crystal & symmetry & system & functional & remark & net spin moment of the cell [μB] & largest spin moment on one atom [μB] \\
\hline
Li6VCl8 Suzuki phase & - & neutral missing Cl atom (6-fold site), calculated in a cell of 30 atoms & BLYP & - & 7 & 2.438 \\
BN & - & Si dopant on a B site in a sheet, 6.25% Si substitution & PBEsol & - & 1 & 0.244 \\
orthorhombic Li2CuO2 & Immm & neutral missing O atom, calculated in a cell of 25 atoms & PBE & - & 3 & 0.541 \\
trigonal Ga4TeSe2S & P3m1 & neutral missing Ga atom (site 2 of 4), calculated in a cell of 32 atoms & PBE+D3 & doubtful & 0.333 & 0.135 \\
orthorhombic AgNO2 & Imm2 & neutral missing N atom, calculated in a cell of 32 atoms & rev-vdW-DF2 & - & 1 & 0.396 \\
rhombohedral Cd2SSe & R3m & neutral missing Cd atom (next to 1 S and 3 Se), calculated in a cell of 28 atoms & PBEsol & doubtful & 0.487 & 0.045 \\
monoclinic Ga2Al3P2As3 & Cm & neutral missing Ga atom (next to 1 As and 3 P), calculated in a cell of 30 atoms & PBE & doubtful: the moment doesn't fit the electron count, so bands are partly filled on this k-mesh & 1.359 & 0.154 \\
rhombohedral CdZnAsCl & R3m & neutral missing Zn atom, calculated in a cell of 28 atoms & PBEsol & doubtful & 0.113 & 0.012 \\
SiO2 & Fddd & Sb substituting for Si, 1 in 12 & PBE & - & 1 & 0.351 \\
GeSiO4 & Cmmm & Ag substituting for Si, 1 in 4 & PBEsol & doubtful & 0.500 & 0.177 \\
rhombohedral In2GaAlAs4 & R3m & neutral As-on-In antisite (site 1 of 2), calculated in a cell of 32 atoms & r²SCAN & - & 0.076 & 0.016 \\
cubic K2NaAlF6 & Fm-3m & Zn dopant on a Na site, substitution level 1/4 & r²SCAN & - & 0.999 & 0.442 \\